{"formula": "AlCrS3", "sg": "Cmc21, orthorhombic", "xc": "r2SCAN+rVV10", "in-plane electron mass [m_0]": 1.1, "electron DOS effective mass [m_0]": 1.2, "N_c at 300 K [cm^-3]": 3.3e+19, "separation between the lowest conduction band and the next one of the same spin [eV]": 0.14, "absolute energy difference between the majority- and minority-spin conduction band edges [eV]": 0.65, "effective mass (holes) [m_0]": 3.5}
{"formula": "Ni2AuAl3", "sg": "P4/mmm", "xc": "r²SCAN", "Ni 3d orbital occupancy per atom": 9.0, "band center ε_3d − E_F of occupied Ni states [eV]": -2.45, "Au 5d orbital occupancy per atom": 9.6, "band center ε_5d − E_F of occupied Au states [eV]": -6.00, "Al 3p orbital occupancy per atom": 2.4, "band center ε_3p − E_F of occupied Al states [eV]": -4.77}
{"formula": "CoK2Se2", "sg": "Ibam, orthorhombic", "xc": "r²SCAN", "mean-field estimate of the ordering temperature [K]": 394, "Θ_CW [K]": -381, "magnon band width [meV]": 75, "maximum spin-wave velocity [km/s]": 36}
{"formula": "Ga7Hf", "sg": "Fm-3m, cubic", "xc": "r²SCAN", "mean Bader charge on hafnium atoms [e]": 1.33, "mean Bader charge on gallium atoms [e]": -0.19}